When tetragonal Li$_2$O$_4$PTl [I$\bar{4}$2m] (under uniaxial strain of -0.5% in the [100] direction) is calculated with DFT (r2SCAN), the lowest optical phonon at the zone centre (negative if imaginary) is 51.45 cm⁻¹. We ran hybrid DFT (HSE06) on tetragonal As$_2$Ga$_4$PSb [I$\bar{4}$] and found that its volume is 24 Å³ per atom. When SrPtO3 [Cmcm] is calculated with r2SCAN+D3(BJ)-ATM (remark: doubtful), the hole mass (harmonic mean over directions) is 1.901 m_e. When zinc-blende GeSi is calculated with rSCAN, the calculated smallest direct gap is 2.133 eV. When rhombohedral Ba$_2$SeTe [R$\bar{3}$m] is calculated with r2SCAN0, the volume is 40 Å³ per atom. When monoclinic Au$_5$Ta [C2/m] (+3% isotropic strain within the (001) plane) is calculated with r2SCAN-L, the volume is 18 Å³ per atom. When monoclinic Fr$_4$S$_5$Se [Cm] is calculated with DFT-PBEsol (remark: without LO-TO splitting), the highest zone-center phonon frequency is 454 cm⁻¹. When tetragonal Mo$_2$NbW$_5$ [I4/mmm] is calculated with r2SCAN+SOC, the density of states within about 0.2 eV of the Fermi level is 0.450 states/eV per atom.